Simulation summary

## BaNbO2N in P4mm
r2SCANh results
formation energy from the elements: -2.54 eV per atom

## AlPt2Ti2Sb in I-42d
PBEsol results
cell volume per atom: 18.5 A^3/atom

## Ir4MgSc3 in Im-3m
r2SCAN results
D_calc: 12.02 g/cm^3
energy above the lowest-energy combination of other phases: -4 meV atom⁻¹
cohesion energy: 6.24 eV per atom
electronic density of states at the Fermi level N(EF): 0.31 per eV per atom

## TiUCrO6 in P312, wavelength: 193
HSE06 results
HSE06 refractive index at 193 nm: 2.31
birefringence Δn (λ = 193 nm, HSE06 bands): 0.031

## Mg3As2I12 in P-3
HSE06 results
calculated direct band gap: 3.32 eV
calculated band gap including spin-orbit coupling: 3.02 eV
D_calc: 4.02 g/cm^3
energy above the lowest-energy combination of other phases: 2 meV atom⁻¹

## Zr3Nd2O9 in P-1
HSEsol results
remark: 4f moments left out
magnetization M: 0.00 Bohr magnetons per atom

## CuTaO3 in C2/m, temperature: 300
r2SCAN+U results
lattice thermal conductivity along the most conductive direction at 300 K (BTE, r2SCAN+U): 4.66 W/m·K
average κL at 300 K without isotope scattering (r2SCAN+U, phonon BTE): 2.97 W/m·K
r2SCAN+U BTE 4ph share of heat-carrying phonon scattering at T = 300 K: 18.8 %
phonon mean free path at 50% cumulative lattice thermal conductivity at 300 K (BTE, r2SCAN+U): 37.7 nm
κL along a at 300 K (BTE, r2SCAN+U): 3.16 W/m·K
r2SCAN+U phonon thermal conductivity in the b direction at 300 K from the Boltzmann transport equation: 2.40 W/m·K

## CdTe2 in Pa-3, temperature: 300
Boltzmann equation in the hybrid HSE06 results
HSE06-BTE average phonon linewidth normalized by frequency at 300 K: 8.45 %

## Al2KCsO4 in Pbca, temperature: 300
r2SCAN+rVV10 results
r2SCAN BTE 4ph share of heat-carrying phonon scattering at T = 300 K: 15.9 %
phonon mean free path at 50% cumulative lattice thermal conductivity at 300 K (BTE, r2SCAN): 1.8 nm

## LuTe2 in P-3m1
G0W0@r2SCAN results
excited-electron lifetime at 2 eV from one-shot GW: 16.0 fs
λ_IMFP of electrons at an energy of 2 eV (G0W0): 6.3 nm
λ_IMFP of electrons at an energy of 5 eV (G0W0): 1.3 nm
hot-hole lifetime at 2 eV (G0W0): 1.0 fs
hole IMFP at 2 eV (G0W0): 0.5 nm

## Ag3CuSi2Te6 in P-1
perturbation theory (r2SCAN) results
high-frequency dielectric constant ε∞ used in the AMSET calculation: 9.6

## Mo3Al4Mn2BeMgO16 in P3m1, (0001)-oriented surface
r2SCAN results
remark: may be polar
E_surf: 1.35 J/m²